{"compound": "H5PCl2", "space_group": "Imm2", "method": "rev-vdW-DF2", "density [g/cc]": 1.211, "mean distance to the closest neighbouring atom [Å]": 1.467, "unit-cell parameter a [Å]": 6.089, "cell parameter along the b axis [Å]": 6.870, "unit cell dimension c [Å]": 7.008, "⟨d⟩ from the P site to its 4 NNs [Å]": 1.424}
{"compound": "cubic Cs2 I6 Nb1", "space_group": "Fm-3m", "system": "+2.4% (110) biaxial strain", "method": "r2SCAN meta-GGA", "density [g/cc]": 4.537, "mean distance to the closest neighbouring atom [Å]": 3.094, "shortest center-to-vertex distance in the Cs coordination polyhedron [Å]": 4.075, "longest Cs–neighbour distance in the first coordination sphere [Å]": 4.222, "strain along the (110) plane normal [%]": -1.212}
{"compound": "tetragonal Co1 Fe2 Pd9", "space_group": "P4/mmm", "method": "DFT (PBEsol)", "density [g/cc]": 11.24, "mean distance to the closest neighbouring atom [Å]": 2.695, "unit-cell parameter a [Å]": 3.814, "unit cell dimension c [Å]": 11.46, "⟨d⟩ from the Fe site to its 12 NNs [Å]": 2.700}
{"compound": "tetragonal Au7 Ni1", "space_group": "I4/mmm", "method": "DFT (PBEsol)", "density [g/cc]": 18.35, "mean distance to the closest neighbouring atom [Å]": 2.818, "unit-cell parameter a [Å]": 5.635, "unit cell dimension c [Å]": 8.193, "⟨d⟩ from the Ni site to its 12 NNs [Å]": 2.844}
{"compound": "Sb5GaP5As", "space_group": "Pmm2", "method": "r2SCAN meta-GGA", "density [g/cc]": 4.688, "mean distance to the closest neighbouring atom [Å]": 2.572, "unit-cell parameter a [Å]": 3.837, "cell parameter along the b axis [Å]": 3.857, "unit cell dimension c [Å]": 21.75, "⟨d⟩ from the Sb site to its 4 NNs [Å]": 2.706}
{"compound": "monoclinic Al2 Au2 S3 Se1", "space_group": "C2", "method": "DFT (PBEsol)", "density [g/cc]": 6.209, "mean distance to the closest neighbouring atom [Å]": 2.312, "cell parameter along the b axis [Å]": 5.734, "unit cell dimension c [Å]": 5.663, "conventional unit-cell parameter β [degrees]": 118.0}
{"compound": "Ge8Cd2SeS5Te4", "space_group": "Cm", "method": "DFT (PBEsol)", "density [g/cc]": 5.747, "mean distance to the closest neighbouring atom [Å]": 2.600, "unit-cell parameter a [Å]": 31.98, "cell parameter along the b axis [Å]": 3.978, "unit cell dimension c [Å]": 7.087, "conventional unit-cell parameter β [degrees]": 94.33}
{"compound": "KBi2", "space_group": "Fd-3m", "method": "DFT (PBEsol)", "density [g/cc]": 7.295, "mean distance to the closest neighbouring atom [Å]": 3.517, "unit-cell parameter a [Å]": 9.407, "⟨d⟩ from the K site to its 16 NNs [Å]": 3.943, "experimental value": "a = 9.52 Å (cF24)"}
{"compound": "tetragonal Ba1 La1 Mn1 O6 Ru1", "space_group": "I-4", "method": "r2SCAN meta-GGA", "density [g/cc]": 6.927, "mean distance to the closest neighbouring atom [Å]": 2.078, "unit-cell parameter a [Å]": 5.529, "unit cell dimension c [Å]": 8.286, "⟨d⟩ from the Mn site to its 6 NNs [Å]": 2.029}
{"compound": "Y2SbTe", "space_group": "P4/mmm", "method": "r2SCAN meta-GGA", "density [g/cc]": 5.997, "mean distance to the closest neighbouring atom [Å]": 3.089}
{"compound": "rhombohedral ordered GaP0.8Sb0.2", "space_group": "R3m", "method": "r2SCAN meta-GGA", "density [g/cc]": 4.523, "mean distance to the closest neighbouring atom [Å]": 2.380, "unit-cell parameter a [Å]": 3.947, "unit cell dimension c [Å]": 48.51, "⟨d⟩ from the Ga site to its 4 NNs [Å]": 2.422}
{"compound": "monoclinic Cd1 Fe3 N4", "space_group": "Pc", "method": "DFT (PBEsol)", "density [g/cc]": 6.710, "mean distance to the closest neighbouring atom [Å]": 1.839, "unit-cell parameter a [Å]": 5.440, "cell parameter along the b axis [Å]": 6.212, "unit cell dimension c [Å]": 5.211}
{"compound": "triclinic B2 Co1 Fe1", "space_group": "P1", "method": "DFT (PBEsol)", "density [g/cc]": 7.442, "mean distance to the closest neighbouring atom [Å]": 1.963, "unit-cell parameter a [Å]": 4.934, "cell parameter along the b axis [Å]": 4.938, "unit cell dimension c [Å]": 5.485}
{"compound": "cubic Fe1 In1 Nb1 Ru1", "space_group": "F-43m", "method": "r2SCAN meta-GGA", "density [g/cc]": 10.01, "mean distance to the closest neighbouring atom [Å]": 2.698, "unit-cell parameter a [Å]": 6.231, "⟨d⟩ from the Nb site to its 8 NNs [Å]": 2.698}
{"compound": "rhombohedral Ag1 Al4 Co2", "space_group": "R-3m", "system": "collinear AFM, moments changing sign from one (11-20) plane to the next", "method": "DFT (PBEsol)", "density [g/cc]": 5.767, "mean distance to the closest neighbouring atom [Å]": 2.472}
{"compound": "tetragonal Ag2 Ge1 Mg1 S4", "space_group": "I-42m", "method": "HSE06 hybrid DFT", "density [g/cc]": 4.065, "mean distance to the closest neighbouring atom [Å]": 2.341, "unit-cell parameter a [Å]": 5.528, "unit cell dimension c [Å]": 11.79, "⟨d⟩ from the S site to its 4 NNs [Å]": 2.454}
{"compound": "Ga4Al3N3Sb4", "space_group": "R3m", "method": "r2SCAN meta-GGA", "density [g/cc]": 5.131, "mean distance to the closest neighbouring atom [Å]": 2.201, "unit-cell parameter a [Å]": 3.817, "unit cell dimension c [Å]": 68.41, "⟨d⟩ from the N site to its 4 NNs [Å]": 2.157}
{"compound": "rhombohedral Bi1 K1 S1 Te1", "space_group": "R3m", "system": "ordered R3m structure with 50% unlike-atom pairs", "method": "HSE06 hybrid DFT", "density [g/cc]": 5.259, "mean distance to the closest neighbouring atom [Å]": 2.944, "unit-cell parameter a [Å]": 8.888, "unit cell dimension c [Å]": 22.58}
{"compound": "tetragonal S3 W1", "space_group": "P-421m", "method": "DFT (PBEsol)", "density [g/cc]": 4.644, "mean distance to the closest neighbouring atom [Å]": 2.228, "unit-cell parameter a [Å]": 9.219, "unit cell dimension c [Å]": 4.713, "mean first-shell distance at the S site [Å]": 2.302}
{"compound": "trigonal Mo3 Se2 Sn1 Te6", "space_group": "P3m1", "method": "r²SCAN+rVV10", "density [g/cc]": 7.121, "mean distance to the closest neighbouring atom [Å]": 2.733, "unit-cell parameter a [Å]": 3.546, "unit cell dimension c [Å]": 28.48, "⟨d⟩ from the Sn site to its 6 NNs [Å]": 2.954}
{"compound": "tetragonal Eu1 P1 Ru2 Si1", "space_group": "I4mm", "method": "DFT (PBEsol)", "density [g/cc]": 8.417, "mean distance to the closest neighbouring atom [Å]": 2.497, "unit-cell parameter a [Å]": 4.089, "unit cell dimension c [Å]": 9.752, "⟨d⟩ from the Eu site to its 22 NNs [Å]": 3.378}
{"compound": "tetragonal Ag1 Al1 K1 S4 Tl1", "space_group": "I-4", "method": "HSE06 hybrid DFT", "density [g/cc]": 3.991, "mean distance to the closest neighbouring atom [Å]": 2.444, "unit-cell parameter a [Å]": 6.274, "unit cell dimension c [Å]": 10.71, "⟨d⟩ from the K site to its 4 NNs [Å]": 2.978}
{"compound": "tetragonal Mg3 Se2 Sn1 Te2", "space_group": "P4/mmm", "method": "r2SCAN meta-GGA", "density [g/cc]": 4.942, "mean distance to the closest neighbouring atom [Å]": 2.835, "unit-cell parameter a [Å]": 4.204, "unit cell dimension c [Å]": 11.50, "⟨d⟩ from the Mg site to its 6 NNs [Å]": 2.928}
{"compound": "rhombohedral Al12 Co1 Cu1", "space_group": "R-3", "method": "r2SCAN meta-GGA", "density [g/cc]": 3.571, "mean distance to the closest neighbouring atom [Å]": 2.680, "unit-cell parameter a [Å]": 7.285, "unit cell dimension c [Å]": 13.54, "⟨d⟩ from the Co site to its 12 NNs [Å]": 2.702}